DFT results

dimethylaluminium chloride adsorbed on adsorbate-free RuAl(110), molecularly adsorbed at 1.00 per nm² by rev-vdW-DF2 (remark: at best metastable, as a reacted form is lower in r2SCAN+rVV10) => shortest Al_ads–Ru_surf bond distance 2.51 Å
AlH2(N(CH3)3) adsorbed on Ru(0001) by rev-vdW-DF2 => smallest bond length between Al of the adsorbate and Ru of the surface 2.42 Å, smallest bond length between H of the adsorbate and Ru of the surface 1.72 Å, d(Al–N) in the adsorbate 2.00 Å, d(C–N) in the adsorbate 1.49 Å, d(Al–H) in the adsorbate 1.87 Å